Q: What does HSE06 (partly with r²SCAN force constants) + T-matrix and Boltzmann transport give for an Al-on-Zn substitution in ZnInGaO₄ (zinc indium gallium oxide) (R3m, no. 160) (orientationally averaged, ordered configuration, 1×10²⁰ cm⁻³ defects in the +1 charge state, without scattering by free carriers) (remark: the same calculation in r2SCAN missed its lab check on dopants that give free carriers; the defect's scattering is probably a little low; the real, disordered material conducts heat much less well)?
A: The lattice contribution to the thermal conductivity at 200 K is 38.6 W m-1 K-1, the lattice contribution to the thermal conductivity at 400 K is 16.6 W m-1 K-1 and the lattice contribution to the thermal conductivity at 600 K is 10.6 W m-1 K-1.

Task: estimate the rev-vdW-DF2//r²SCAN+rVV10 result for the reaction [C4H9N]H* + HfCp(NMe2)3 → [C4H9N]Hf(C5H5)(NMe2)2* + HNMe2 (HfCp(NMe2)3 = (cyclopentadienyl)tris(dimethylamido)hafnium) at a full inhibitor layer of butylamine (bound by BuNH2 + OH* → C4H10N* + H2O; 4.2 per nm²) on amorphous HfO2 with 6.7 OH per nm² (1.19 nm² cell) (remark: not checked against measurements; a higher saddle may lie on the way; one patch of a glass that a learned potential made).
Answer: E_TS − E(separated reactants) 2.44 eV and barrier height measured from the adsorbed state 3.19 eV